Relaxed structures from a DFT study of Si on Hf's site near the interface of monoclinic HfO2(001) on amorphous SiO2

They can include metastable forms and reference structures, such as a clean host or a free molecule. Learned potentials proposed many of the starting structures, and made any amorphous part.

A periodic cell (Hf49O178Si40, charge +1, net moment 1 μB), relaxed in HSE06:
267
Lattice="11.4649 0 0 0.1224 11.5557 0 0 0 26.6217" pbc="T T T"
O 0.521 4.105 0.039
O 2.905 8.674 0.049
O 10.487 1.839 0.099
O 7.954 8.838 0.122
O 3.45 11.349 0.082
O 6.181 4.155 0.322
O 1.241 6.763 0.285
O 2.781 2.321 0.481
O 9.64 5.311 0.549
O 0.607 9.317 0.507
O 7.46 0.255 0.643
O 5.509 7.032 0.698
Hf 5.694 11.405 0.683
Hf 3.603 6.812 0.879
Hf 10.008 9.029 0.978
Hf 0.78 2.248 1.187
Hf 7.766 4.504 1.278
Hf 9.124 0.801 1.415
Hf 4.74 3.181 1.354
Hf 2.41 10.133 1.509
Hf 0.128 5.612 1.596
O 3.628 4.932 1.735
Hf 6.835 7.997 1.686
O 1.192 0.341 1.775
O 8.308 2.7 1.852
O 5.84 9.718 1.905
O 10.648 7.38 2.043
O 5.497 1.455 2.356
O 10.123 10.707 2.403
O 0.885 3.802 2.49
O 7.734 6.176 2.496
O 3.247 8.372 2.525
O 10.826 1.778 2.742
O 8.615 8.672 2.736
O 3.855 10.956 2.777
O 6.277 4.029 2.856
O 1.626 6.247 2.981
O 3.539 2.806 3.14
O 10.312 5.128 3.249
O 1.224 9.777 3.236
O 8.159 0.573 3.313
O 5.831 7.539 3.48
Hf 2.643 4.55 3.607
Hf 0.196 0.044 3.658
Hf 7.154 2.302 3.707
Hf 9.469 6.97 3.725
Hf 4.807 9.309 3.737
Hf 3.971 1.038 4.018
Hf 10.876 3.381 4.149
Hf 1.684 8.03 4.054
Hf 8.663 10.304 4.113
Hf 6.26 5.677 4.218
O 1.938 0.779 4.419
O 8.886 3.085 4.543
O 6.644 9.995 4.462
O 4.196 5.403 4.556
O 11.208 7.559 4.584
O 1.416 3.493 4.914
O 5.853 1.291 5.027
O 10.544 10.557 5.045
O 8.177 5.922 5.134
O 3.519 8.131 5.138
O 11.16 1.477 5.338
O 4.362 10.646 5.338
O 6.612 3.757 5.407
O 8.959 8.36 5.404
O 1.679 5.494 5.827
O 3.598 2.047 5.873
O 1.338 8.941 5.919
O 8.274 11.291 5.934
O 10.66 4.359 6.047
O 5.904 6.568 6.089
Hf 1.593 1.764 6.284
Hf 6.274 10.936 6.294
Hf 8.492 4.045 6.383
Hf 10.864 8.533 6.378
Hf 3.871 6.301 6.461
Hf 9.912 0.393 6.709
Hf 5.308 2.722 6.726
Hf 3.093 9.632 6.745
Hf 7.673 7.324 6.806
Si 0.435 5.006 7.01
O 2.145 11.439 7.035
O 8.989 2.229 7.138
O 6.737 9.115 7.114
O 4.408 4.516 7.181
O 11.362 6.66 7.216
O 1.415 3.558 7.548
O 10.877 10.249 7.634
O 6.204 1.045 7.66
O 4.037 7.992 7.74
O 8.571 5.644 7.772
O 0.141 1.284 7.946
O 4.79 10.518 7.922
O 7.035 3.609 7.999
O 9.424 8.142 8.04
O 2.592 5.977 8.156
O 8.844 0.075 8.515
O 4.187 2.396 8.487
O 2 9.28 8.504
O 11.128 4.726 8.565
O 6.673 7.027 8.692
Hf 7.913 1.857 8.91
Hf 5.665 8.806 8.949
Hf 1.096 11.1 8.873
Hf 3.335 4.24 8.993
Hf 10.215 6.514 9.123
Hf 4.691 0.595 9.282
Hf 0.144 2.881 9.355
Hf 9.387 9.827 9.366
Hf 7.091 5.196 9.459
Hf 2.502 7.562 9.493
O 2.706 0.221 9.676
O 7.402 9.529 9.724
O 9.638 2.438 9.864
O 5.093 4.862 9.89
O 0.528 7.094 9.94
O 2.002 3.17 10.221
O 11.26 10.136 10.201
O 6.578 0.843 10.25
O 8.966 5.364 10.389
O 4.431 7.737 10.399
O 0.461 0.997 10.539
O 7.345 3.282 10.538
O 5.14 10.225 10.515
O 2.847 5.582 10.697
O 9.694 7.91 10.747
O 4.309 1.649 11.04
O 2.108 8.838 11.149
O 8.972 10.951 11.126
O 11.25 3.892 11.219
Hf 2.32 1.201 11.518
O 6.72 6.102 11.521
Hf 9.216 3.611 11.599
Hf 7.064 10.456 11.603
Hf 4.708 5.906 11.673
Hf 0.118 8.238 11.742
Hf 6.121 2.195 11.802
Hf 10.758 11.529 11.833
Hf 3.864 9.463 11.92
Hf 1.536 4.594 12.048
O 3.04 11.149 12.344
Hf 8.401 7.03 12.415
O 7.512 8.755 12.375
O 5.011 3.859 12.514
O 1.463 6.852 12.598
O 10.999 9.83 12.708
O 9.632 1.655 12.789
O 2.539 2.894 12.813
O 7.208 0.669 12.87
O 7.609 3.066 13.042
O 4.009 7.68 12.999
O 0.695 0.642 13.142
O 9.338 4.941 13.082
O 5.46 10.505 13.088
O 10.481 7.059 13.19
O 3.282 5.37 13.316
Si 3.982 3.104 13.55
O 4.77 1.594 13.577
Si 8.245 1.701 13.649
Si 2.719 6.867 13.617
O 0.448 4.757 13.656
Si 10.569 5.569 13.952
Si 5.029 0.054 14.235
O 1.601 9.82 14.268
O 8.078 6.925 14.38
Si 0.829 11.282 14.469
O 3.852 3.459 15.073
O 2.311 7.414 15.081
O 10.788 11.019 15.055
O 3.921 11.053 15.073
O 8.198 1.679 15.268
O 6.134 0.265 15.376
O 10.389 5.355 15.545
Si 1.618 8.807 15.549
O 8.974 9.103 15.562
O 1.516 0.414 15.71
Si 8.24 7.659 15.792
O 11.539 8.652 15.97
Si 10.357 9.777 16.018
Si 6.885 1.395 16.235
Si 2.902 11.138 16.307
O 5.995 2.75 16.424
O 6.78 7.853 16.426
Si 4.594 3.581 16.493
O 4.753 5.164 16.741
O 2.457 9.613 16.685
O 9.047 6.886 16.992
Si 10.262 5.829 17.086
O 10.235 10.335 17.508
O 3.418 0.343 17.563
O 3.545 2.984 17.551
O 0.175 6.531 17.555
O 7.194 0.786 17.696
O 4.583 7.71 17.655
Si 6.09 8.32 17.791
Si 4.214 6.148 17.917
O 6.325 9.905 17.868
O 2.64 5.995 18.139
O 10.023 4.671 18.234
Si 3.082 1.699 18.392
O 1.509 1.709 18.715
Si 7.033 11.088 18.714
Si 1.212 6.357 18.773
Si 10.065 10.594 19.078
O 5.017 5.646 19.223
O 6.666 7.701 19.186
O 8.469 10.704 19.372
O 10.747 0.378 19.457
O 1.318 7.713 19.623
O 3.977 1.721 19.717
Si 10.726 4.374 19.699
O 0.669 5.172 19.725
Si 0.394 1.464 19.867
O 10.746 9.389 19.924
O 5.949 11.381 19.871
O 11.031 2.831 20.016
Si 6.161 6.428 20.04
O 7.402 5.457 20.324
Si 0.722 8.912 20.495
O 1.821 10.111 20.465
Si 4.824 0.772 20.698
O 9.813 4.867 20.943
O 1.191 0.986 21.217
O 5.845 1.695 21.53
O 5.466 6.814 21.463
Si 8.343 5.01 21.555
Si 2.204 11.22 21.594
O 3.808 11.528 21.568
O 5.247 4.186 21.977
O 0.541 8.467 22.049
O 7.767 3.585 22.141
Si 6.268 2.992 22.364
Si 5.044 5.691 22.544
O 8.3 6.179 22.702
O 1.722 10.584 23.032
O 3.545 5.795 23.075
Si 0.747 9.312 23.406
O 5.995 5.841 23.846
O 6.076 2.484 23.903
Si 7.393 6.599 23.99
O 10.784 9.8 23.966
O 10.129 0.691 24.328
O 7.123 8.162 24.266
O 11.217 2.99 24.41
O 1.707 4.665 24.352
Si 3.219 5.159 24.53
O 8.285 10.404 24.508
O 3.539 1.434 24.57
O 1.32 8.371 24.596
O 10.711 5.51 24.764
Si 9.813 10.757 24.802
Si 4.817 2.43 24.883
O 4.144 3.886 24.946
Si 0.326 4.359 25.051
Si 11.081 1.616 25.195
O 8.147 6.03 25.316
Si 7.283 9.403 25.301
O 1.125 1.095 25.668
O 3.447 6.226 25.666
O 5.956 10.188 25.737
Si 9.683 6.211 25.785
Si 2.764 1.114 25.955
O 10.166 7.705 26.045
Si 1.4 8.221 26.192
O 5.219 1.823 26.358
O 9.98 10.763 26.423

A periodic cell (Hf49O178Si40), relaxed in HSE06:
267
Lattice="11.4649 0 0 0.1224 11.5557 0 0 0 26.6217" pbc="T T T"
O 0.531 4.064 0.016
O 10.51 1.817 0.103
O 2.876 8.62 0.101
O 7.947 8.821 0.11
O 3.463 11.306 0.093
O 1.155 6.72 0.162
O 6.196 4.135 0.324
O 2.798 2.282 0.506
O 9.642 5.285 0.51
O 0.592 9.295 0.51
O 7.472 0.252 0.637
Hf 5.699 11.399 0.703
O 5.445 7.014 0.774
Hf 3.533 6.758 0.969
Hf 10.007 8.997 0.973
Hf 0.807 2.223 1.203
Hf 7.787 4.468 1.27
Hf 9.144 0.773 1.412
Hf 4.753 3.177 1.403
Hf 0.137 5.577 1.548
Hf 2.417 10.078 1.561
Hf 6.829 7.97 1.677
O 1.21 0.298 1.784
O 8.356 2.671 1.848
O 3.664 4.883 1.766
O 5.891 9.722 1.903
O 10.633 7.339 2.007
O 5.511 1.431 2.372
O 10.146 10.675 2.408
O 0.908 3.801 2.467
O 7.767 6.158 2.469
O 3.32 8.346 2.574
O 10.864 1.741 2.742
O 1.718 6.274 2.727
O 8.63 8.656 2.731
O 6.351 3.996 2.847
O 3.885 10.956 2.769
O 3.567 2.826 3.202
O 10.351 5.106 3.244
O 8.182 0.545 3.302
O 1.276 9.715 3.281
O 5.907 7.569 3.5
Hf 7.195 2.282 3.711
Hf 2.625 4.615 3.7
Hf 9.509 6.948 3.71
Hf 4.859 9.343 3.746
Hf 0.364 11.514 3.652
Hf 3.988 1.049 4.018
Hf 10.922 3.336 4.119
Hf 1.813 7.852 4.137
Hf 8.691 10.277 4.104
Hf 6.324 5.678 4.188
O 1.958 0.729 4.433
O 4.388 5.284 4.501
O 6.684 10.017 4.481
O 8.902 3.047 4.562
O 11.241 7.541 4.577
O 1.358 3.438 4.888
O 5.872 1.319 5.042
O 8.247 5.902 5.14
O 10.572 10.481 5.068
O 3.671 8.28 5.157
O 11.144 1.423 5.328
O 2.176 6.085 5.258
O 4.41 10.732 5.345
O 6.64 3.758 5.415
O 8.976 8.356 5.396
O 3.59 2.069 5.879
O 8.304 11.325 5.919
O 1.385 8.899 5.959
O 10.603 4.333 6.054
O 5.964 6.601 6.054
Hf 1.581 1.808 6.203
Hf 10.901 8.561 6.332
Hf 6.301 10.978 6.291
Hf 8.467 4.047 6.372
Hf 3.875 6.351 6.359
Hf 9.917 0.408 6.704
Hf 5.295 2.762 6.707
Hf 3.126 9.682 6.725
Hf 7.681 7.34 6.783
O 2.136 11.465 7.027
O 4.389 4.538 7.148
O 6.768 9.149 7.123
O 9.005 2.249 7.18
Si 0.147 4.906 7.203
O 11.385 6.547 7.243
O 1.329 3.742 7.535
O 10.891 10.281 7.634
O 6.21 1.087 7.67
O 4.046 8.041 7.741
O 8.552 5.671 7.791
O 0.168 1.347 7.947
O 4.81 10.56 7.92
O 7.027 3.631 8.014
O 9.483 8.16 8.03
O 2.633 6.025 8.109
O 8.835 0.089 8.515
O 4.17 2.43 8.483
O 2.015 9.317 8.508
O 10.864 4.631 8.67
O 6.679 7.055 8.699
Hf 1.111 11.12 8.842
Hf 7.905 1.874 8.912
Hf 5.667 8.829 8.926
Hf 3.329 4.297 8.952
Hf 10.165 6.556 9.166
Hf 4.691 0.632 9.264
Hf 9.392 9.854 9.35
Hf 0.107 2.838 9.424
Hf 2.513 7.58 9.44
Hf 7.077 5.22 9.45
O 2.711 0.245 9.677
O 7.412 9.54 9.728
O 5.08 4.896 9.877
O 0.513 7.094 9.919
O 9.618 2.378 9.957
O 1.981 3.201 10.2
O 11.259 10.157 10.198
O 6.572 0.859 10.256
O 4.42 7.753 10.394
O 0.465 1.007 10.548
O 7.333 3.309 10.549
O 8.925 5.417 10.459
O 5.142 10.238 10.506
O 2.824 5.606 10.676
O 9.682 7.938 10.744
O 4.306 1.669 11.04
O 2.099 8.853 11.134
O 8.967 10.964 11.129
O 11.232 3.885 11.267
Hf 2.33 1.211 11.512
O 6.688 6.13 11.54
Hf 9.19 3.624 11.629
Hf 7.06 10.46 11.593
Hf 4.689 5.935 11.654
Hf 0.125 8.265 11.718
Hf 6.116 2.207 11.8
Hf 10.746 11.542 11.83
Hf 3.853 9.472 11.894
Hf 1.532 4.611 12.033
O 3.035 11.16 12.346
Hf 8.39 7.034 12.405
O 7.519 8.766 12.381
O 5.005 3.872 12.509
O 1.453 6.881 12.589
O 10.997 9.844 12.706
O 9.624 1.655 12.822
O 2.532 2.912 12.803
O 7.194 0.675 12.877
O 3.996 7.708 12.998
O 0.686 0.656 13.144
O 7.597 3.069 13.059
O 9.338 4.934 13.124
O 5.451 10.509 13.082
O 10.472 7.066 13.167
O 3.272 5.394 13.299
Si 3.975 3.116 13.537
O 4.756 1.603 13.578
Si 2.707 6.889 13.605
Si 8.231 1.7 13.661
O 0.468 4.79 13.663
Si 10.579 5.588 13.95
Si 5.014 0.057 14.224
O 1.587 9.831 14.268
O 8.068 6.933 14.379
Si 0.814 11.292 14.464
O 3.842 3.479 15.06
O 2.297 7.423 15.076
O 10.774 11.028 15.056
O 3.905 11.058 15.065
O 8.177 1.68 15.281
O 6.11 0.267 15.378
O 10.41 5.394 15.549
Si 1.603 8.815 15.543
O 8.956 9.114 15.569
O 1.5 0.42 15.711
Si 8.222 7.667 15.787
O 11.523 8.659 15.963
Si 10.343 9.785 16.015
Si 6.861 1.395 16.238
Si 2.888 11.142 16.298
O 5.972 2.752 16.428
O 6.762 7.861 16.424
Si 4.574 3.587 16.484
O 4.737 5.169 16.743
O 2.442 9.618 16.682
O 9.024 6.895 16.992
Si 10.253 5.855 17.086
O 3.516 2.99 17.534
O 10.228 10.344 17.507
O 3.408 0.346 17.554
O 0.148 6.574 17.579
O 7.172 0.787 17.699
O 4.564 7.714 17.651
Si 6.072 8.32 17.791
Si 4.191 6.153 17.915
O 6.309 9.905 17.877
O 2.615 6.002 18.128
O 10.018 4.685 18.223
Si 3.068 1.702 18.38
O 1.495 1.707 18.703
Si 7.018 11.089 18.719
Si 1.199 6.38 18.781
Si 10.056 10.601 19.077
O 4.983 5.65 19.226
O 6.641 7.696 19.187
O 8.459 10.705 19.369
O 10.729 0.39 19.457
O 1.331 7.734 19.629
O 3.971 1.73 19.698
Si 10.711 4.39 19.692
O 0.65 5.195 19.731
Si 0.38 1.477 19.858
O 10.745 9.398 19.919
O 5.939 11.387 19.878
O 11.022 2.846 19.995
Si 6.132 6.425 20.045
O 7.373 5.449 20.313
Si 0.725 8.932 20.496
O 1.813 10.142 20.455
Si 4.815 0.791 20.694
O 9.787 4.871 20.929
O 1.18 1.012 21.208
O 5.836 1.72 21.515
Si 8.319 5.019 21.549
O 5.442 6.814 21.466
Si 2.192 11.248 21.59
O 3.796 11.554 21.562
O 5.22 4.194 21.991
O 0.55 8.487 22.046
O 7.746 3.601 22.146
Si 6.248 3.004 22.379
Si 5.027 5.7 22.564
O 8.285 6.206 22.672
O 1.707 10.616 23.021
O 3.541 5.828 23.115
Si 0.748 9.334 23.408
O 6.002 5.842 23.843
O 6.069 2.47 23.904
Si 7.393 6.614 23.98
O 10.774 9.795 23.954
O 10.142 0.679 24.335
O 1.71 4.655 24.334
O 7.112 8.172 24.252
O 11.238 2.959 24.396
O 8.284 10.403 24.504
O 3.55 1.411 24.589
Si 3.215 5.157 24.562
O 1.352 8.416 24.588
O 10.705 5.479 24.735
Si 9.811 10.75 24.809
Si 4.818 2.418 24.905
O 4.146 3.874 24.923
Si 0.332 4.338 25.036
Si 11.105 1.596 25.204
O 8.152 6.025 25.285
Si 7.279 9.407 25.304
O 1.144 1.066 25.672
O 3.438 6.185 25.727
O 5.955 10.193 25.733
Si 9.689 6.198 25.759
Si 2.783 1.075 25.979
O 10.145 7.702 26.005
Si 1.383 8.208 26.184
O 5.225 1.819 26.374
O 9.979 10.746 26.425

A periodic cell (Hf49O178Si40), relaxed in HSE06:
267
Lattice="11.4649 0 0 0.1224 11.5557 0 0 0 26.6217" pbc="T T T"
O 0.514 4.083 0.027
O 10.485 1.823 0.099
O 2.9 8.652 0.066
O 7.947 8.824 0.115
O 3.452 11.33 0.091
O 6.17 4.155 0.344
O 1.224 6.745 0.273
O 2.777 2.304 0.501
O 9.625 5.291 0.531
O 0.598 9.302 0.503
O 7.456 0.249 0.648
O 5.481 7.021 0.71
Hf 5.686 11.405 0.712
Hf 3.579 6.774 0.928
Hf 10.003 9.007 0.98
Hf 0.779 2.228 1.199
Hf 7.763 4.484 1.294
Hf 9.125 0.783 1.426
Hf 4.721 3.192 1.405
Hf 2.409 10.1 1.53
Hf 0.123 5.589 1.59
Hf 6.824 7.977 1.682
O 1.199 0.313 1.785
O 3.614 4.916 1.778
O 8.315 2.68 1.865
O 5.853 9.709 1.909
O 10.633 7.357 2.03
O 5.482 1.434 2.368
O 10.117 10.679 2.403
O 0.875 3.802 2.465
O 7.726 6.163 2.488
O 3.253 8.339 2.541
O 10.834 1.739 2.735
O 8.608 8.652 2.729
O 3.863 10.933 2.772
O 6.284 4.005 2.872
O 1.615 6.223 2.968
O 3.541 2.813 3.19
O 10.297 5.104 3.227
O 1.221 9.718 3.239
O 8.158 0.553 3.315
O 5.835 7.534 3.478
Hf 7.166 2.289 3.725
Hf 2.56 4.528 3.744
Hf 9.467 6.944 3.719
Hf 4.81 9.3 3.746
Hf 0.332 11.553 3.667
Hf 3.963 1.028 4.025
Hf 10.896 3.348 4.135
Hf 1.695 7.967 4.093
Hf 8.66 10.277 4.109
Hf 6.24 5.672 4.23
O 1.956 0.665 4.439
O 6.645 9.987 4.469
O 8.892 3.056 4.563
O 4.212 5.375 4.553
O 11.193 7.556 4.578
O 1.349 3.288 4.823
O 5.855 1.289 5.035
O 10.537 10.501 5.049
O 8.184 5.906 5.129
O 3.542 8.155 5.144
O 11.127 1.406 5.324
O 4.374 10.652 5.345
O 6.629 3.754 5.419
O 8.936 8.352 5.393
O 1.815 5.667 5.758
O 3.599 2.047 5.876
O 1.338 8.946 5.926
O 8.276 11.292 5.929
O 10.727 4.416 6.001
O 5.9 6.583 6.072
Hf 1.577 1.784 6.242
Hf 6.275 10.946 6.292
Hf 8.524 4.057 6.369
Hf 3.789 6.301 6.442
Hf 10.853 8.559 6.357
Hf 9.905 0.39 6.701
Hf 5.306 2.738 6.719
Hf 3.085 9.648 6.742
Hf 7.654 7.322 6.785
Si 0.551 5.095 6.912
O 2.147 11.444 7.046
O 9.016 2.243 7.145
O 6.738 9.124 7.116
O 4.41 4.533 7.181
O 11.377 6.706 7.199
O 1.481 3.613 7.483
O 10.883 10.272 7.639
O 6.215 1.06 7.659
O 8.583 5.661 7.761
O 4.013 7.997 7.753
O 0.157 1.327 7.932
O 4.798 10.53 7.924
O 7.055 3.624 7.995
O 9.433 8.162 8.033
O 2.572 5.979 8.18
O 8.842 0.084 8.521
O 4.208 2.409 8.491
O 11.186 4.762 8.514
O 2.002 9.303 8.516
O 6.674 7.035 8.687
Hf 7.924 1.873 8.899
Hf 5.667 8.813 8.937
Hf 1.103 11.129 8.859
Hf 3.345 4.25 8.981
Hf 10.244 6.518 9.081
Hf 4.704 0.607 9.274
Hf 0.153 2.931 9.306
Hf 7.106 5.207 9.438
Hf 9.394 9.832 9.358
Hf 2.51 7.583 9.48
O 2.719 0.235 9.677
O 7.405 9.534 9.727
O 9.655 2.466 9.849
O 5.109 4.875 9.891
O 0.536 7.115 9.937
O 6.587 0.855 10.25
O 2.002 3.181 10.198
O 11.264 10.146 10.199
O 8.981 5.373 10.366
O 4.438 7.749 10.404
O 0.467 1.012 10.528
O 7.356 3.292 10.532
O 5.146 10.237 10.512
O 2.863 5.588 10.702
O 9.699 7.921 10.747
O 4.317 1.667 11.038
O 8.977 10.963 11.127
O 11.26 3.927 11.197
O 2.113 8.855 11.151
Hf 2.325 1.217 11.499
O 6.737 6.121 11.518
Hf 9.228 3.632 11.577
Hf 7.07 10.468 11.594
Hf 4.721 5.923 11.659
Hf 0.123 8.257 11.728
Hf 6.13 2.213 11.792
Hf 10.766 11.544 11.816
Hf 3.864 9.482 11.912
Hf 1.542 4.612 12.028
O 3.045 11.171 12.347
Hf 8.414 7.05 12.396
O 7.523 8.774 12.383
O 5.022 3.875 12.514
O 1.469 6.866 12.589
O 11.014 9.851 12.707
O 9.639 1.671 12.78
O 2.544 2.914 12.798
O 7.21 0.687 12.867
O 7.618 3.087 13.036
O 4.012 7.706 13.003
O 0.692 0.659 13.142
O 9.349 4.961 13.067
O 5.464 10.519 13.085
O 10.491 7.081 13.195
O 3.295 5.387 13.315
Si 3.984 3.122 13.537
O 4.773 1.612 13.575
Si 8.252 1.721 13.636
O 0.458 4.772 13.648
Si 2.725 6.882 13.606
Si 10.579 5.585 13.939
Si 5.028 0.071 14.223
O 1.603 9.83 14.267
O 8.081 6.935 14.373
Si 0.823 11.289 14.458
O 3.846 3.465 15.066
O 2.311 7.422 15.076
O 10.786 11.024 15.059
O 3.921 11.074 15.069
O 8.197 1.695 15.26
O 6.132 0.274 15.371
O 10.393 5.36 15.534
Si 1.621 8.815 15.542
O 8.975 9.107 15.576
O 1.508 0.42 15.707
Si 8.238 7.661 15.785
O 11.544 8.659 15.972
Si 10.361 9.781 16.019
Si 6.885 1.405 16.223
Si 2.898 11.148 16.297
O 5.992 2.759 16.422
O 6.78 7.857 16.427
Si 4.588 3.586 16.483
O 4.745 5.17 16.736
O 2.462 9.62 16.679
O 9.038 6.879 16.987
Si 10.257 5.828 17.074
O 3.541 2.99 17.545
O 10.243 10.338 17.513
O 3.408 0.349 17.561
O 0.163 6.537 17.553
O 4.578 7.715 17.65
O 7.194 0.792 17.685
Si 6.086 8.323 17.789
Si 4.203 6.154 17.909
O 6.322 9.908 17.872
O 2.628 6.004 18.133
O 10.022 4.667 18.223
Si 3.078 1.706 18.388
O 1.505 1.721 18.715
Si 7.031 11.098 18.707
Si 1.201 6.366 18.769
Si 10.064 10.601 19.079
O 4.999 5.649 19.218
O 6.651 7.701 19.189
O 8.467 10.714 19.367
O 10.744 0.387 19.458
O 1.309 7.723 19.617
O 3.973 1.729 19.713
Si 10.715 4.379 19.694
O 0.656 5.184 19.724
Si 0.392 1.472 19.869
O 10.74 9.399 19.933
O 5.949 11.398 19.865
O 11.029 2.839 20.017
Si 6.141 6.427 20.041
O 7.381 5.451 20.317
Si 0.719 8.918 20.499
O 1.817 10.118 20.462
Si 4.821 0.783 20.697
O 9.793 4.869 20.931
O 1.19 0.991 21.216
O 5.837 1.705 21.532
O 5.444 6.811 21.461
Si 8.324 5.016 21.552
Si 2.2 11.224 21.596
O 3.805 11.532 21.56
O 5.228 4.188 21.985
O 0.547 8.466 22.049
O 7.75 3.596 22.147
Si 6.252 2.998 22.38
Si 5.027 5.694 22.554
O 8.284 6.198 22.682
O 1.72 10.583 23.029
O 3.534 5.81 23.091
Si 0.748 9.307 23.413
O 5.993 5.845 23.841
O 6.068 2.481 23.913
Si 7.386 6.612 23.984
O 10.78 9.789 23.96
O 10.137 0.675 24.329
O 1.698 4.658 24.34
O 7.106 8.172 24.259
O 11.221 2.968 24.402
Si 3.206 5.159 24.546
O 8.284 10.398 24.505
O 3.539 1.427 24.587
O 1.33 8.371 24.597
O 10.7 5.489 24.751
Si 9.812 10.745 24.808
Si 4.813 2.428 24.907
O 4.139 3.884 24.93
Si 0.32 4.342 25.045
Si 11.086 1.6 25.202
O 8.144 6.031 25.293
Si 7.273 9.408 25.308
O 1.129 1.079 25.674
O 3.431 6.208 25.692
O 5.952 10.198 25.742
Si 9.678 6.197 25.776
Si 2.768 1.099 25.975
O 10.159 7.692 26.03
Si 1.401 8.207 26.197
O 5.211 1.83 26.38
O 9.977 10.747 26.424
